First-principles data

When Fe₃PdPtNi₂ in #2 is calculated with PBEsol+DMFT, the long-time d-shell moment in the paramagnet (maximum over sites) is 2.453 μB and the largest equal-time local magnetic moment of any d shell is 2.722 μB.
When the (100) surface of FePd2Cu in I4/mmm (5.8 Å film) is calculated with PBEsol+DMFT, the long-time d-shell moment in the paramagnet (maximum over sites) is 2.969 μB and the largest equal-time local magnetic moment of any d shell is 3.048 μB.
We ran PBEsol+DMFT on silver-site cobalt (Co_Ag) in AgCu₂PS₄ in #31 (1 in 4) and found that its long-time d-shell moment in the paramagnet (maximum over sites) is 1.864 μB and its largest equal-time local magnetic moment of any d shell is 1.954 μB.
We ran PBEsol+DMFT on iron-site zinc (Zn_Fe) in Mo₂FeB₂ in #127 (1 in 6) and found that its long-time d-shell moment in the paramagnet (maximum over sites) is 1.493 μB and its largest equal-time local magnetic moment of any d shell is 2.149 μB.
When FeRh2S4 in I41/amd is calculated with PBEsol+DMFT, the long-time d-shell moment in the paramagnet (maximum over sites) is 0.598 μB and the largest equal-time local magnetic moment of any d shell is 1.915 μB.
When HfZr2VTe8 in P2/m is calculated with PBEsol+DMFT, the long-time d-shell moment in the paramagnet (maximum over sites) is 1.896 μB and the largest equal-time local magnetic moment of any d shell is 2.452 μB.
We ran PBEsol+DMFT on the (112̄0) hexagonal perovskite CsVCl₃ surface (10.8 Å film) (remark: not the ground state) and found that its long-time d-shell moment in the paramagnet (maximum over sites) is 2.952 μB and its largest equal-time local magnetic moment of any d shell is 3.029 μB.
When the (111) surface of Ni8N in Fm-3m (16.4 Å film) is calculated with PBEsol+DMFT, the long-time d-shell moment in the paramagnet (maximum over sites) is 0.766 μB, the largest equal-time local magnetic moment of any d shell is 1.068 μB and the m*/m_band is 2.515.
We ran PBEsol+DMFT on 1T-VS₂ and found that its long-time d-shell moment in the paramagnet (maximum over sites) is 0.471 μB and its largest equal-time local magnetic moment of any d shell is 1.853 μB.
We ran PBEsol+DMFT on a neutral nickel-on-arsenic antisite defect (Ni_As) (next to 3 Co and 6 Ni) in CoNiAs in #189 (27-atom cell) and found that its long-time d-shell moment in the paramagnet (maximum over sites) is 0.772 μB and its largest equal-time local magnetic moment of any d shell is 1.557 μB.
When the (110) surface of Cs3CoH6 in Fm-3m (9.3 Å film) is calculated with PBEsol+DMFT, the long-time d-shell moment in the paramagnet (maximum over sites) is 0.036 μB and the largest equal-time local magnetic moment of any d shell is 1.195 μB.
We ran PBEsol+DMFT on Cu substituting for Co (site 1 of 2) in MgCo in Fd-3m (1 in 12) and found that its long-time d-shell moment in the paramagnet (maximum over sites) is 0.518 μB and its largest equal-time local magnetic moment of any d shell is 1.466 μB.
We ran PBEsol+DMFT on TaRu2Fe in Fm-3m and found that its long-time d-shell moment in the paramagnet (maximum over sites) is 2.846 μB and its largest equal-time local magnetic moment of any d shell is 3.007 μB.
We ran PBEsol+DMFT on VW₂CN₂ in #156 and found that its long-time d-shell moment in the paramagnet (maximum over sites) is 0.086 μB and its largest equal-time local magnetic moment of any d shell is 1.723 μB.
We ran PBEsol+DMFT on a (111) film of NbW (about 7 Å thick) and found that its long-time d-shell moment in the paramagnet (maximum over sites) is 0.209 μB, its largest equal-time local magnetic moment of any d shell is 1.796 μB and its m*/m_band is 1.090.
We ran PBEsol+DMFT on the (101) PrFe₂Si₂ surface in #139 (3.6 Å film) and found that its long-time d-shell moment in the paramagnet (maximum over sites) is 0.159 μB, its largest equal-time local magnetic moment of any d shell is 1.631 μB and its m*/m_band is 1.226.
When neutral interstitial oxygen (Oᵢ) in Cu₅ZnO₈ in #216 (28-atom cell) is calculated with PBEsol+DMFT, the long-time d-shell moment in the paramagnet (maximum over sites) is 1.471 μB and the largest equal-time local magnetic moment of any d shell is 1.640 μB.
When Hf6VAs2 in P31m is calculated with PBEsol+DMFT, the long-time d-shell moment in the paramagnet (maximum over sites) is 0.219 μB and the largest equal-time local magnetic moment of any d shell is 1.877 μB.
When the (110) CoNiCu surface in #99 (6.9 Å film) is calculated with PBEsol+DMFT, the long-time d-shell moment in the paramagnet (maximum over sites) is 1.654 μB and the largest equal-time local magnetic moment of any d shell is 1.866 μB.
We ran PBEsol+DMFT on the (101) surface of Ti5In4Al in P4/mmm (8.7 Å film) and found that its long-time d-shell moment in the paramagnet (maximum over sites) is 0.646 μB, its largest equal-time local magnetic moment of any d shell is 1.810 μB and its m*/m_band is 1.391.
We ran PBEsol+DMFT on Sr2Cu3S5 in Immm and found that its long-time d-shell moment in the paramagnet (maximum over sites) is 0.010 μB, its largest equal-time local magnetic moment of any d shell is 0.390 μB and its m*/m_band is 1.002.
We ran PBEsol+DMFT on BaPbVO4 in Cmcm and found that its long-time d-shell moment in the paramagnet (maximum over sites) is 0.729 μB, its largest equal-time local magnetic moment of any d shell is 1.587 μB and its m*/m_band is 2.084.
We ran PBEsol+DMFT on beta-RbCrCl₃ (remark: not the ground state) and found that its long-time d-shell moment in the paramagnet (maximum over sites) is 3.945 μB and its largest equal-time local magnetic moment of any d shell is 3.997 μB.
We ran PBEsol+DMFT on a neutral aluminum-on-manganese antisite defect (Al_Mn) in Zr₂MnIr₂NiAl₂ in #115 (32-atom cell) and found that its long-time d-shell moment in the paramagnet (maximum over sites) is 0.484 μB and its largest equal-time local magnetic moment of any d shell is 1.921 μB.
When the (101̄1) Ta₁₂Cr surface in #166 (4.6 Å film) is calculated with PBEsol+DMFT, the long-time d-shell moment in the paramagnet (maximum over sites) is 0.193 μB, the largest equal-time local magnetic moment of any d shell is 1.915 μB and the m*/m_band is 1.017.
We ran PBEsol+DMFT on Nb₄W₃ in #166 and found that its long-time d-shell moment in the paramagnet (maximum over sites) is 0.085 μB, its largest equal-time local magnetic moment of any d shell is 1.716 μB and its m*/m_band is 1.062.
When a neutral Ir vacancy in Y2IrNi3 in R-3m (24-atom cell) is calculated with PBEsol+DMFT, the long-time d-shell moment in the paramagnet (maximum over sites) is 0.088 μB and the largest equal-time local magnetic moment of any d shell is 1.032 μB.
When Ni substituting for Co (next to 8 Co and 4 Pd) in Co5Pd3 in I4/mmm (20% Ni) is calculated with PBEsol+DMFT, the long-time d-shell moment in the paramagnet (maximum over sites) is 1.649 μB and the largest equal-time local magnetic moment of any d shell is 1.893 μB.
We ran PBEsol+DMFT on D03-ordered Fe₃Al and found that its long-time d-shell moment in the paramagnet (maximum over sites) is 2.211 μB and its largest equal-time local magnetic moment of any d shell is 2.538 μB.
When NaHf₂VF₁₁ in #12 is calculated with PBEsol+DMFT, the long-time d-shell moment in the paramagnet (maximum over sites) is 2.967 μB and the largest equal-time local magnetic moment of any d shell is 2.995 μB.
When ordered Ta₀.₅Nb₀.₅As₂ in #1 is calculated with PBEsol+DMFT, the long-time d-shell moment in the paramagnet (maximum over sites) is 0.049 μB, the largest equal-time local magnetic moment of any d shell is 1.709 μB and the m*/m_band is 1.030.
When titanium-site lanthanum (La_Ti) in B2 TiRu in #221 (1 in 16) is calculated with PBEsol+DMFT, the long-time d-shell moment in the paramagnet (maximum over sites) is 0.059 μB and the largest equal-time local magnetic moment of any d shell is 1.559 μB.